Calculated properties

* gaseous SiMe2(SMe), name: (methanethiolato)dimethylsilicon: binary-encounter-Bethe (BEB) theory on Hartree-Fock orbitals with an ωB97M-V threshold (remark: this method missed its lab check) maximum total electron-impact ionization cross section 16.1 Å²